{"formula": "bare Cu(111)", "case": "O atom (bonded to C and Si; one of 3 alike) of intact adsorbed (3-aminopropyl)triethoxysilane, coverage 0.67 per nm²", "xc": "r2SCAN+rVV10", "bond length O-C [Å]": 1.43, "bond length O-Si [Å]": 1.63, "height above the adsorbate-free surface's top heavy atom [Å]": 4.4}
{"formula": "aminated m-HfO2(001) with 3.8 bridging NH2/nm² and 3.8 bridging OH/nm²", "case": "N atom (bonded to 2 C and Hf; one of 3 alike) of intact adsorbed Hf(NMe2)4, coverage = 0.95/nm2", "xc": "r2SCAN ΔSCF on r2SCAN+rVV10 geometries", "remark": "not checked against measurements; the surface is metastable, as it has a lower form; at best metastable, as a reacted form is lower", "core-level N 1s binding-energy shift (relative to N bonded to 2 C and Hf in gaseous Hf(NMe2)4) [eV]": -1.06, "initial-state part of the N 1s shift (relative to N bonded to 2 C and Hf in gaseous Hf(NMe2)4) [eV]": -0.13, "final-state (screening) part of the N 1s shift (relative to N bonded to 2 C and Hf in gaseous Hf(NMe2)4) [eV]": -0.93}
{"formula": "a-InGaZnO (In:Ga:Zn = 2:1:2)", "case": "Zn atom (with a share of the trapped electrons; neighbours O at 1.94, 1.99 and 2.09 Å; nearest metal Ga at 2.45 Å; 1.84 Å from the defect) at an O vacancy (charge 0; the missing O was bonded to 1 In, 1 Ga and 1 Zn; nearest metals Ga at 1.7 Å, Zn at 1.8 Å, Zn at 2.6 Å, In at 2.9 Å and Ga at 3.7 Å)", "xc": "DFT (r2SCAN)", "remark": "a learned potential made the glass", "gain of s electrons in the atom's sphere (relative to the same atom without the defect)": 0.07}
{"formula": "amorphous In-Ga-Zn oxide (In:Ga:Zn = 1:2:1)", "case": "Ga atom (neighbours O at 1.88, 1.88, 1.95, 2.02 and 2.08 Å; nearest metal Ga at 2.78 Å; 3.63 Å from the defect) at an O vacancy (charge +2; the missing O was bonded to 1 In and 3 Ga; nearest metals In at 2.0 Å, Ga at 2.3 Å, Ga at 2.3 Å, Ga at 2.6 Å and Ga at 3.4 Å)", "xc": "HSE06 on r2SCAN geometries", "remark": "such values missed their lab check; a learned potential made the glass; includes a lasting rearrangement of the glass", "quadrupole coupling C_Q of ⁷¹Ga [MHz]": -16.6, "field-gradient asymmetry η": 0.77}
{"formula": "reaction Ru(acac)2(CO)2* + H* → Ru(acac)(CO)2* + Hacac* on Ru/Si-terminated CsCl-type RuSi(110)", "case": "Hacac: acetylacetone (enol), acac: acetylacetonate", "xc": "RPBE//rev-vdW-DF2", "remark": "this method puts whole depositions too far uphill", "reaction energy (each species adsorbed separately) [eV]": -1.25}
{"formula": "shorted metal-ferroelectric-metal structure of Pca2_1 Hf0.5Zr0.5O2(001) with W(110) as top and bottom electrodes", "case": "8 cation planes thick, ordered alloy, bcc W strained to fit the film, abrupt single-domain model, polarization counted from cubic fluorite, with Pt in place of the metal of the electrode's first plane at its top interface, polarized away from the top interface, at the interface that the polarization points toward", "xc": "r2SCAN+rVV10", "remark": "not checked against measurements; an electrode reconstructed", "distance from the film's outermost cations to the electrode's first plane [Å]": 2.58, "buckling of the electrode's first plane [Å]": 0.33, "Bader charge of the nearer half of the electrode [e/nm²]": 0.25, "mean Bader charge of the film's outermost O [e]": -1.26, "greatest height of the film's O beyond its outermost cations [Å]": 0.93}
{"formula": "amorphous In-Ga-Zn oxide (In:Ga:Zn = 3:1:1)", "case": "In atom (bonded to 7 O; to 6 O without the defect; 3.09 Å from the defect) at interstitial H (charge -1; as a hydroxyl; nearest metals Zn at 2.6 Å, In at 2.9 Å, In at 2.9 Å, Ga at 3.0 Å and In at 3.1 Å)", "xc": "DFT (r2SCAN)", "remark": "such values missed their lab check, which had only other elements; a learned potential made the glass; it may ionize in a larger cell; metals trap two of the electrons, and in HSE06 such forms are almost never as stable as charge +1", "quadrupole coupling C_Q of ¹¹⁵In [MHz]": -214, "field-gradient asymmetry η": 0.52}
{"formula": "AbC CbA-stacked SnSSe/HfSe2 heterobilayer with SnSSe on top, ordered S-Sn-Se from the bottom", "case": "site order bottom to top, uppercase = anion, coherently strained layers", "xc": "HSE06-D3(BJ) on r2SCAN+rVV10 geometries", "remark": "not checked against measurements; sensitive to the layer spacing, which this method didn't relax", "energy relative to AbC AcB stacking [meV per unit cell]": 124.23}
{"formula": "GaAs", "case": "zirconium incorporated on the gallium sublattice, charge 0, spin 1/2, about D2 symmetry, nucleus: As with 4 Ga at 2.44 to 2.46 Å, 6.2 Å from the atom with the most spin, mean of 4 alike", "xc": "PBEsol on HSE06 geometries", "remark": "the isotropic part lacks core polarization; in a test radical the isotropic part was over 25% off the all-electron value", "isotropic ⁷⁵As hyperfine coupling a [MHz]": 9.54, "axial ⁷⁵As hyperfine coupling b (A∥ = a + 2b) [MHz]": 0.72}
{"formula": "MgCl2 (10-14) surface", "case": "reaction Mg* + 2 Cl* + 2 Hacnac(g) → Mg vacancy + Mg(acnac)2(g) + 2 HCl(g) (acnac = 4-iminopent-2-en-2-olate) at a top Mg atom (originally bonded to 5 Cl), cell area 1.56 nm²", "xc": "r2SCAN+rVV10", "remark": "this method missed its lab check on which materials etch", "overall reaction energy per atom removed [eV]": 2.84}
{"formula": "ordered Hf0.5Zr0.5O2", "sg": "Pc", "case": "strontium incorporated on the hafnium sublattice, polar orthorhombic phase, Hf and Zr in alternate (001) planes, charge -1, spin 1/2, about C1 symmetry, nucleus: Sr with 8 O at 2.32 to 3.06 Å, part of the defect, 2.34 Å from the atom with the most spin", "xc": "r2SCAN on HSE06 geometries", "remark": "this charge is never the stable one", "quadrupole coupling eQVzz/h of ⁸⁷Sr [MHz]": -57.2, "net spin on the atom (in its Voronoi cell) [electrons]": 0.021}
{"formula": "bilayer van der Waals heterostructure of MgCl2 on GaS in the antiparallel AbbA CbA configuration", "case": "site order bottom to top, uppercase = anion, coherently strained layers", "xc": "DFT (LDA)", "remark": "not checked against measurements", "computed band gap [eV]": 2.4}